Substitutional vanadium on the niobium site in C4NbSi3 in P3m1 (sublattice concentration 1/4) was studied in WC, where its D(E) averaged from about 0.4 eV below to about 0.4 eV above EF equals 0.243 states/eV per atom, its electron spin polarization in an energy window around EF equals -0.13 %, its total magnetic moment per cell equals 0.485 Bohr magnetons and its largest atomic spin magnetic moment equals 0.170 Bohr magnetons.

The point defect In(Ru) in K2MoO6Ru in P4/mmm (sublattice concentration 1/4) was studied in PBE, where its D(E) averaged from about 0.4 eV below to about 0.4 eV above EF equals 0.371 states/eV per atom.

Within PBE, Si2TaTi in R-3m is found to have a D(E) averaged from about 0.4 eV below to about 0.4 eV above EF of 0.564 states/eV per atom.

Within GFN1-xTB (tight binding), the point defect V(C) (q = 0) (site 3 of 4) in C4MoSi3 in P3m1 (32 atoms per supercell) is found to have a D(E) averaged from about 0.4 eV below to about 0.4 eV above EF of 0.360 states/eV per atom.

AlO3Ti in R3c was studied in PBEsol, where its D(E) averaged from about 0.4 eV below to about 0.4 eV above EF equals 0.497 states/eV per atom, its electron spin polarization in an energy window around EF equals 91.69 %, its largest atomic spin magnetic moment equals 0.876 Bohr magnetons and its energy relative to the composition-weighted average of Al2O3 and Ti2O3 in their R-3c forms equals 140.6 meV per atom.

Within r2SCAN, Hf substituting for Zr in ZrMoN2 in P-6m2 (25% Hf) is found to have a D(E) averaged from about 0.4 eV below to about 0.4 eV above EF of 0.457 states/eV per atom.

As3Br2ClMn2P2 in Cm was studied in PBE, where its D(E) averaged from about 0.4 eV below to about 0.4 eV above EF equals 0.226 states/eV per atom, its electron spin polarization in an energy window around EF equals 22.25 % and its largest atomic spin magnetic moment equals 3.907 Bohr magnetons.

Ga substituting for Au (site 1 of 3) in Au2CuSn3 in P-31m (25% Ga) was studied in r2SCAN, where its D(E) averaged from about 0.4 eV below to about 0.4 eV above EF equals 0.376 states/eV per atom.